We ran SCAN on ordered SnSe₀.₈Te₀.₂ in Immm (remark: doubtful: it includes the strain energy of another functional's geometry) and found that its formation energy is -0.31 eV per atom. When Al6 Cu3 Rh1 in P3m1 is calculated with PET-OMat-S (machine-learned potential), the formation energy is -0.40 eV per atom. We ran PET-MAD-S 1.6 (machine-learned potential) on Y6AgIn5 in Cmmm and found that its formation energy is -0.58 eV per atom. We ran DFT (r2SCAN) on ordered LuTe₀.₅S₀.₅ in R3m and found that its formation energy is -1.74 eV per atom.